Computed values

We ran r²SCAN+rVV10 on the reaction Si-H + HF → Si-F + H2 of one molecule with one Si-H bond in a-SiC:H (42 at.% H, Si₄₀C₄₄H₆₀) (H bound to 1 Si is displaced from Si with 1 H and 3 C ligands, at a single representative 1.48 Å bond) (remark: not checked against measurements; the glass is a bond-switching model) and found that its energy of the molecule beside the bond before it reacts (relative to the free gas and the empty glass) is -0.37 eV.

We ran LAK on r²SCAN geometries on an O atom (bonded to 3 In and 1 Zn; 3.96 Å from the defect) at interstitial H (charge -1; as a hydroxyl; nearest metals Ga at 2.4 Å, In at 2.5 Å, In at 2.8 Å, In at 3.2 Å and Zn at 3.3 Å) in amorphous InGaZnO₄ cooled from the melt at 3 K/ps (remark: such values missed their lab check; a learned potential made the glass; it may ionize in a larger cell; metals trap two of the electrons, and in HSE06 such forms are almost never as stable as charge +1; includes a lasting rearrangement of the glass) and found that its quadrupole coupling C_Q of ¹⁷O is 4.58 MHz.

We ran LAK on r²SCAN geometries on SiGe (F-43m) with In on 6.25% of the Ge sites (1.5×10²¹ cm⁻³) (ordered alloy, periodic array of neutral dopants, at the undoped r2SCAN lattice, no spin-orbit coupling) (remark: the same calculation in HSE06 missed its lab check) and found that its optical effective mass (undoped host with as many holes in rigid bands) is 0.363 m_e and its unscreened plasma energy (undoped host with as many holes in rigid bands) is 2.36 eV.

When a Co-for-Al substitution in TiAl₃ (space group I4/mmm, #139) (energetically preferred site among the inequivalent ones) is calculated with DFT-r2SCAN, the Bader charge of Co is -1.21 e, the magnetic moment of Co is 1.61 μB, the relaxation volume is -4.3 Å³, the shortest Co-Al distance is 2.63 Å and the shortest Co-Ti distance is 2.85 Å.

We ran DFT-r2SCAN on substitutional S on the Al site at the Σ5(310)[001] symmetric tilt grain boundary of CsCl-type RuAl (1.18 solute atoms/nm²) (remark: not checked against measurements) and found that its segregation energy from the same sort of site in bulk RuAl (negative if bound) (most stable site) is -0.81 eV.

We ran PBEsol + Landauer transport on the I1 stacking fault on (0 0 0 1) with displacement vector 1/6[2 0 -2 3] in hcp Ru (remark: the same calculation in r2SCAN missed its lab check) and found that its specific resistance is 0.212 fΩ m², its mean electron reflection probability is 26.1 % and its Landauer conductance per area is 1.233 ×10¹⁵ S/m².

When Ru at the bcc Mo Σ13 (431)[-111] symmetric tilt boundary (solute swapped for a Mo atom 2.3 Å from the plane of the boundary, one per 1.01 nm² of boundary area) is calculated with DFT-r2SCAN (remark: this method missed its lab check), the segregation energy from a substitutional site in bulk Mo (negative if bound) is -0.46 eV.

When SrPtSb (space group P-6m2, #187) (structure optimized with r2SCAN) is calculated with DFT-PBEsol (remark: without dispersion, so weakly bound layers or chains may lie too far apart), the ballistic conductance per area (across the (0001) plane) is 0.268 ×10¹⁵ S/m², the ballistic conductance per area (across the (10-10) plane) is 0.495 ×10¹⁵ S/m², the ballistic conductance per area (across the (11-20) plane) is 0.516 ×10¹⁵ S/m² and the ballistic conductance per area (across the (10-11) plane) is 0.449 ×10¹⁵ S/m².